Calculated properties

Compound & Symmetry & Theory & Shear modulus (Hill average) [GPa] & Young's modulus (Hill average) [GPa] & Highest zone-centre vibration of the computed cell [cm⁻¹] & Energy of mixing from ZnO and CdO in the F-43m structure [meV/atom] & Poisson's ratio (Hill average) & Longitudinal speed of sound in a polycrystal [km/s] \\
\hline
cubic zinc cadmium oxide Zn$_3$CdO$_4$ & P-43m & DFT-PBEsol & 31.37 & 87.30 & 510.5 & 21.46 & 0.391 & 5.402 \\